Calculated properties

uncovered Co(0001) compared with a SiOCH surrogate, methylated amorphous SiO$_{2}$ carrying 2.8 Si-bound CH$_{3}$ and 1.4 OH per nm², initial uptake of bis(ethylcyclopentadienyl)ruthenium after the inhibitor bis(dimethylamino)dimethylsilane (100 Pa; a layer with a one-molecule gap in each cell wherever it stays, which leaves Co(0001) and SiOCH with none), precursor supplied at 10 Pa
functional: transition-state theory on r²SCAN+rVV10 (no better than guessing on published processes)
remark: this method missed its lab check on sticking probabilities; first steps on ideal surfaces, not a film's selectivity; one patch of a glass that a learned potential made; the limits are for a further step that takes 1 s or no time; the slab may have a lower form; this approach missed its lab check on selectivity; uptake on Co(0001) may be too high; uptake on SiOCH may be too high
lower limit of log10 of the uptake-rate ratio Co(0001)/SiOCH at 150 °C: 18.8
upper limit of the common logarithm of the uptake rate on Co(0001) divided by that on SiOCH, 150 °C: 22.8